First-principles data

formula, case, method, remark, "ΔE_seg for the most stable segregation site, bulk Ru substitutional reference (negative = attractive) [eV]"
cobalt at the (10-13)[1-210] symmetric tilt grain boundary in hcp ruthenium, solute coverage of one atom per 0.67 nm², RPBE, the same calculation in r2SCAN missed its lab check, -0.26